W5Co2Ni5 (C2/m) was studied in PET-OMat-S (machine-learned potential), where its average volume per atom equals 12.9 A^3/atom.
Within SevenNet-l3i5 (machine-learned potential), TaNbMn (Imma) is found to have an average volume per atom of 16.1 A^3/atom.
Within DFT (PBEsol), Mn4GaAl3 (Pmmm) (FM) is found to have an average volume per atom of 12.8 A^3/atom.
Within DFT (r2SCAN), La3FeAl2O9 (Cmmm) (-0.8% uniaxial strain along [010]) is found to have an average volume per atom of 11.2 A^3/atom.
La2NSF (C2/m) was studied in DFT (PBEsol), where its average volume per atom equals 20.9 A^3/atom.
Within DFT (PBEsol), Fe6PtPd (Fm-3m) is found to have an average volume per atom of 12.4 A^3/atom.
Within DFT (r2SCAN), gallium bismuthide (I4/m) (under an applied pressure of 3 GPa) is found to have an average volume per atom of 24.7 A^3/atom.
Within PET-MAD-S 1.6 (machine-learned potential), Mg2GaAl2 (P2/m) is found to have an average volume per atom of 18.5 A^3/atom.